Simulation summary

lanthanum scandium chromium sulfide (La2ScCrS6) (space group No. 14), (010) slab, outermost layer S, subsurface S and La, from the bulk band edges by HSE06 => ionization potential 6.55 eV
α″-Fe8N(101) surface, outermost layer a half layer of N, subsurface 3 Fe by r²SCAN => work function 5.02 eV
manganese cobalt germanide (MnCo4Ge6) (space group No. 121), (101) slab, outermost layer a half layer of Ge, subsurface Ge and Co by r²SCAN => surface energy 1.59 J/m²
Na2BeB2O5 (space group No. 15), boron-on-beryllium antisite defect (BBe), defect formation energy minimized over growth conditions by r²SCAN with HSE06 band edges => formation energy with Fermi level in mid gap -0.38 eV